Computed values

IrMnY (space group Imma, orthorhombic), (013) surface plane
functional: r2SCAN
γ_surf: 1.70 J/m²

CaAlSiO4F (space group C2/c), (100) surface
functional: r2SCAN
γ_surf: 0.98 J/m²

PtNb₃ (space group Fm3̄m, cubic), (331) surface plane
functional: r2SCAN
γ_surf: 2.36 J/m²

AuIrTe4 (space group P2/m), (100) surface
functional: r2SCAN+rVV10
γ_surf: 0.47 J/m²

ZrNb2Al4 (space group I4/mmm), (103) surface
functional: r2SCAN
γ_surf: 2.13 J/m²

PdSrBa₂ (space group Pnma, orthorhombic), (120) surface plane
functional: r2SCAN
γ_surf: 0.37 J/m²

V₄Cu₃YO₁₂ (space group Im3̄, cubic), (110) surface plane
functional: r2SCAN
γ_surf: 1.22 J/m²

LiBC (space group P63/mmc), (0001) surface
functional: r2SCAN+rVV10
γ_surf: 1.42 J/m²

ordered Ta₀.₅Nb₂.₅C₂ (space group C2/m, monoclinic), (112̄) surface plane
functional: r2SCAN+rVV10
γ_surf: 2.47 J/m²

IrZr (space group Cmcm, orthorhombic), (131) surface plane
functional: r2SCAN
γ_surf: 1.81 J/m²

Al₂CoMn (space group I4/mmm, tetragonal), (111) surface plane
functional: r2SCAN
γ_surf: 1.91 J/m²

SbTeSe₃ (space group P2₁/m, monoclinic), (011) surface plane
functional: r2SCAN+rVV10
remark: perhaps lowered by a distortion
γ_surf: 0.18 J/m²

GeSiTe3 (space group P21/c), (100) surface
functional: r2SCAN
γ_surf: 0.04 J/m²

Ni₁₂La₂P₇ (space group P6̄, hexagonal), (213̄1) surface plane, nonmagnetic calculation
functional: r2SCAN
γ_surf: 1.30 J/m²

Ca2Pd4As3 (space group P-62m), (20-21) surface
functional: r2SCAN
γ_surf: 0.95 J/m²

Ga₂BaSe₄ (space group Cccm, orthorhombic), (023) surface plane
functional: r2SCAN+rVV10
remark: may be polar
γ_surf: 0.53 J/m²